DFT results

At the r²SCAN+rVV10 level, the reaction NH3(g) + C2H5* → NH2* + C2H6(g) (exchange with a surface group; the molecule's H atom bonds to the surface group's C atom, and the rest of the molecule stays on the surface) at a surface In atom on otherwise clean InN(11-20) (a neighbouring N bears H, 1.40 nm² cell) shows a Bader charge of the reacting C atom at the transition state of -0.45 e, a Bader charge of the reacting N atom at the transition state of -1.18 e and a Bader charge of the reacting H atom at the transition state of 0.36 e.